- Sc2SbS (R-3m): LAK calculated band gap 0.00 eV
- MgWN₂ (P6₃/mmc), biaxially strained by +2% in the (0001) plane: HSE calculated band gap 1.13 eV